Q: What does revPBE give for CoNiSi4 (11-20) (No. 166) (5.7 Å thin film) (remark: doubtful: it includes the strain energy of another functional's geometry)?
A: The surface energy per unit area is 1.52 J m⁻².

Task: estimate the PET-MAD-S 1.6 (machine-learned potential) result for a sheet of MgCdICl3.
Answer: formation energy from the elements -1.59 eV/atom